Calculated properties

| Formula | Symmetry | Functional | Mean plasma frequency [eV] |
|---|---|---|---|
| Bi3O5 | C2/m | r2SCAN, from the Fermi surface | 2.29 |
| V2AlC MAX phase | P63/mmc | r2SCAN, from the Fermi surface | 4.07 |
| Rh3Pb2S2 | R-3m | r2SCAN, from the Fermi surface | 2.72 |
| Ti4Ir3 | I4/mmm | r2SCAN, from the Fermi surface | 3.26 |
| Pd2AsSe | P21/c | r2SCAN+rVV10, from the Fermi surface | 2.94 |
| Pt2S3 (platinum sesquisulfide) | R-3m | r2SCAN+rVV10, from the Fermi surface | 2.74 |